Calculated properties

Task: estimate the PBEsol result for the (101) surface of CoPtSi4 (P4/mmm) (6.4 Å film).
Answer: near-Fermi-level density of states (DOS, window half-width ≈ 0.2 eV) 0.209 states/eV per atom

Q: What does PBE give for the (110) surface of beta-brass (CuZn) (8.2 Å thick)?
A: The near-Fermi-level density of states (DOS, window half-width ≈ 0.2 eV) is 0.342 states/eV per atom.

Q: What does PBEsol give for the (11-20) surface of TaMoC2 (P-6m2) (8.9 Å film)?
A: The near-Fermi-level density of states (DOS, window half-width ≈ 0.2 eV) is 0.558 states/eV per atom.

Task: estimate the PBEsol result for a (110)-oriented MoAs surface (I4$_1$md) (4.7 Å thick).
Answer: near-Fermi-level density of states (DOS, window half-width ≈ 0.2 eV) 0.789 states/eV per atom

Task: estimate the WC result for a (111)-oriented face-centered cubic Sn surface (5.6 Å thick).
Answer: near-Fermi-level density of states (DOS, window half-width ≈ 0.2 eV) 0.413 states/eV per atom

Q: What does LDA (VWN) give for a two-dimensional (2D) nanosheet of NbSSe (R3m) (1L)?
A: The near-Fermi-level density of states (DOS, window half-width ≈ 0.2 eV) is 0.909 states/eV per atom.

Q: What does PBE+D3(BJ) give for a two-dimensional (2D) nanosheet of ScNbPTe$_2$ (R3m) (1L)?
A: The near-Fermi-level density of states (DOS, window half-width ≈ 0.2 eV) is 0.677 states/eV per atom.

Q: What does r2SCAN give for a (11$\bar{2}$0)-oriented PdZnAl$_4$ surface (R$\bar{3}$m) (8.3 Å thick)?
A: The near-Fermi-level density of states (DOS, window half-width ≈ 0.2 eV) is 0.415 states/eV per atom.

Q: What does r2SCAN give for L12 Fe$_3$Ga (Pm$\bar{3}$m)?
A: The near-Fermi-level density of states (DOS, window half-width ≈ 0.2 eV) is 0.417 states/eV per atom, the Fermi-surface average of v$_F$ is 3.588 10⁵ m/s, the spin polarization near the Fermi level is -36.41 % and the maximum local spin moment is 2.617 μ_B.
Measurements on Fe3Ga (Fm-3m) find an ordered moment of 1.5 μB (for Fe, 298 K, site A).

Task: estimate the r2SCAN result for hcp Cu.
Answer: near-Fermi-level density of states (DOS, window half-width ≈ 0.2 eV) 0.304 states/eV per atom and Fermi-surface average of v$_F$ 10.19 10⁵ m/s

Q: What does PBEsol give for a (11$\bar{2}$0)-oriented CoAl surface (R$\bar{3}$m) (6.7 Å thick)?
A: The near-Fermi-level density of states (DOS, window half-width ≈ 0.2 eV) is 1.019 states/eV per atom, the spin polarization near the Fermi level is -41.65 % and the maximum local spin moment is 1.046 μ_B.

Q: What does r2SCAN+D3(BJ) give for the (111) surface of fluorite-type Al2Cu (Fm-3m) (16.5 Å film)?
A: The near-Fermi-level density of states (DOS, window half-width ≈ 0.2 eV) is 0.405 states/eV per atom.

Task: estimate the PBE result for the (0001) surface of Fe4Co (R-3m) (8.2 Å film).
Answer: near-Fermi-level density of states (DOS, window half-width ≈ 0.2 eV) 0.958 states/eV per atom, spin polarization near the Fermi level -55.99 % and maximum local spin moment 2.845 μ_B

Task: estimate the PBEsol result for a (110)-oriented CsCl-type MgAg surface (13.9 Å thick).
Answer: near-Fermi-level density of states (DOS, window half-width ≈ 0.2 eV) 0.361 states/eV per atom

Q: What does PBEsol give for the (11-20) surface of delafossite PdCoO2 (R-3m) (7.2 Å film)?
A: The near-Fermi-level density of states (DOS, window half-width ≈ 0.2 eV) is 0.678 states/eV per atom.

Task: estimate the vdW-DF-cx result for Al$_2$Ti (Fm$\bar{3}$m).
Answer: near-Fermi-level density of states (DOS, window half-width ≈ 0.2 eV) 0.642 states/eV per atom and Fermi-surface average of v$_F$ 4.168 10⁵ m/s

Q: What does PBE give for a (11$\bar{2}$0)-oriented EuAl$_2$Si$_2$ surface (P$\bar{3}$m1) (6.3 Å thick) (remark: doubtful)?
A: The near-Fermi-level density of states (DOS, window half-width ≈ 0.2 eV) is 0.836 states/eV per atom and the spin polarization near the Fermi level is 69.52 %.

Task: estimate the revPBE+D3(BJ) result for a sheet of vulcanite (CuTe) (Pmmn) (3 layers).
Answer: near-Fermi-level density of states (DOS, window half-width ≈ 0.2 eV) 0.372 states/eV per atom

Task: estimate the r2SCAN result for a (010)-oriented V$_2$HfTa$_2$C$_5$ surface (Immm) (4.4 Å thick).
Answer: near-Fermi-level density of states (DOS, window half-width ≈ 0.2 eV) 0.333 states/eV per atom

Task: estimate the r2SCAN result for a (11-20) film of MoC (about 7 Å thick, with Ge for the outermost C).
Answer: near-Fermi-level density of states (DOS, window half-width ≈ 0.2 eV) 0.608 states/eV per atom

Task: estimate the PBEsol result for a (110)-oriented MgMnN$_2$ surface (I$\bar{4}$2d) (4.8 Å thick) (remark: doubtful).
Answer: near-Fermi-level density of states (DOS, window half-width ≈ 0.2 eV) 0.580 states/eV per atom

Task: estimate the WC result for a (0001)-cut slab of Co (approximately 14 Å thick, with Rh on the outermost Co sites).
Answer: near-Fermi-level density of states (DOS, window half-width ≈ 0.2 eV) 1.126 states/eV per atom, spin polarization near the Fermi level -29.69 % and maximum local spin moment 1.794 μ_B

Task: estimate the rev-vdW-DF2 result for ordered InP$_{0.5}$Sb$_{0.5}$ (R$\bar{3}$m).
Answer: near-Fermi-level density of states (DOS, window half-width ≈ 0.2 eV) 0.501 states/eV per atom and Fermi-surface average of v$_F$ 7.677 10⁵ m/s

Task: estimate the PBE result for a (11$\bar{2}$0)-cut slab of TaN (approximately 7 Å thick, with W on the outermost Ta sites).
Answer: near-Fermi-level density of states (DOS, window half-width ≈ 0.2 eV) 0.523 states/eV per atom